Simulation summary

| Formula | Case | Functional | Remark | Result |
|---|---|---|---|---|
| a free-standing (001) film of 6 cation layers cut from tetragonal (P42/nmc) ZrO2 | indexed on a 3.6 × 3.6 × 5.2 Å cell, with 1 × (O replaced by 2 F) on each face per 26 Å² cell | r²SCAN+rVV10 | not checked against measurements; the film left that phase as it relaxed, and what it became depends on the search; the bare film is only metastable | substitution energy per O replaced with 2 F, relative to the clean slab, with HF as reactant and H2O as by-product (negative if exothermic) -2.764 eV |
| a free-standing (100) film of 6 cation layers cut from polar orthorhombic (Pca21) Hf0.5Zr0.5O2 | polar axis c, Hf and Zr in alternate planes, with 1 × (O replaced by NH) on each face per 26 Å² cell | HSE06 on r²SCAN+rVV10 geometries | not checked against measurements; the bare film is only metastable | formation energy per NH replacing one O of the pristine slab, using NH3 and producing H2O (negative if favorable) 1.023 eV |
| unsupported 8-cation-layer (011) slab cleaved from ferroelectric o-HfO2 (Pca21) | polar axis c, at -3% biaxial strain, with 1 × (OH⁻ added on the positive face and H⁺ added on the negative face) per 35 Å² cell | LDA on r²SCAN+rVV10 geometries | not checked against measurements; the bare film is only metastable; it may have no barrier to the lower form; only metastable | E(products) − E(reactants) per pair of charges put on the faces when the bare slab takes up H2O -4.972 eV |